Simulation summary

Formula  Space group  Case  Theory  Remark  Result
baddeleyite-type HfO₂  -  tin-on-hafnium substitution next to a vacant oxygen site, O site with Hf coordination number 3 and average bond distance 2.08 Å, supercell moment 0 μB for charge +2, 1 μB for charge +1, metastable atomic arrangement for charge +1  DD-r2SCAN  one charge is never the lowest (negative U); the host also self-traps holes; such values missed their lab check  vertical emission energy if radiative (hole capture at charge +1) 2.16 eV; vertical photoionization energy (hole release from charge +2) 5.43 eV
beta-Si₃N₄  -  antisite silicon on the nitrogen sublattice next to a vacant nitrogen site, N sites with 3 Si ligands, mean bond length 1.73 Å, and 3 Si ligands, mean bond length 1.74 Å, net spin moment 0 μB when the charge is +2 and 1 μB when it is +1, metastable geometry at charge +2  HISS  such values missed their lab check  vertical emission energy if radiative (electron capture at charge +2) 3.47 eV; vertical photoionization energy (electron release from charge +1) 5.77 eV; vertical emission energy if radiative (hole capture at charge +1) 0.86 eV; vertical photoionization energy (hole release from charge +2) 3.16 eV
Si  -  substitutional boron dopant next to a substitutional indium dopant, total magnetization (μB): 1 for q = -1, 0 for q = -2  DD-r2SCAN  the pair isn't bound at some charges; such values missed their lab check  vertical emission energy if radiative (electron capture at charge -1) 0.34 eV; vertical photoionization energy (electron release from charge -2) 0.64 eV; vertical emission energy if radiative (hole capture at charge -2) 0.51 eV; vertical photoionization energy (hole release from charge -1) 0.81 eV
4H-SiC  P63mc  Pt on Si's site, on the hexagonal site of Si, net spin 2 μB at charge 0 and 3 μB at charge -1  HISS  the spin is unsure; such values missed their lab check  vertical emission energy if radiative (electron capture at charge 0) 1.44 eV; vertical photoionization energy (electron release from charge -1) 2.09 eV; vertical emission energy if radiative (hole capture at charge -1) 1.60 eV; vertical photoionization energy (hole release from charge 0) 2.24 eV